First-principles data

compound & symmetry & case & method & remark & enthalpy relative to the Pmmm structure [meV/atom] \\
\hline
LiSbS2 & P4/mmm, tetragonal & pressurized to 4 GPa & DFT-LDA & doubtful: it includes the strain energy of another functional's geometry & -292.7 \\